Computed values

| Formula | Space group | Method | Splitting of the conduction edge between the spins [eV] |
|---|---|---|---|
| TiCrNi$_{2}$O$_{6}$ | R3 | r2SCAN | 1.53 |
| cesium hexafluoromanganate(IV) | Fm-3m | r2SCAN+rVV10 | 0.18 |
| K2Co(HPO3)2·2H2O | C2/m | r2SCAN | 0.00 |
| Al2CrSe4 | I-4 | r2SCAN | 1.57 |
| Cr$_{5}$CsSe$_{8}$ | C2/m | r2SCAN | 0.79 |
| FeSr$_{2}$O$_{3}$Br | P4/nmm | r2SCAN+rVV10 | 0.00 |
| CrMnCs$_{2}$O$_{4}$ | I-4 | PBE | 0.83 |
| Cr$_{2}$F$_{7}$ | Imma | r2SCAN+U | 1.49 |